GGA-PBEsol run on orthorhombic Nb2ZrSiO8 (Pmm2, #25) finished: density ρ = 5.824 g/cc, average distance from each atom to its closest neighbor = 1.962 Å, a = 3.420 Å, unit-cell parameter b = 3.493 Å, cell length c = 10.34 Å, ⟨d⟩ from the Si site to its 4 NNs = 1.918 Å
DFT-LDA run on Mg3SnO (Pm-3m) finished: atomic volume = 16.1 Å3/atom
BLYP run on tetragonal FeMnAs (P42/nmc, #137), at the lattice parameters of LiMnAs finished: magnetic moment = 0.92 Bohr magnetons per atom
GFN1-xTB (tight binding) run on ordered W0.5Mo0.5S2, atomically thin sheet finished: average in-plane Young's modulus Y2D = 95.40 N/m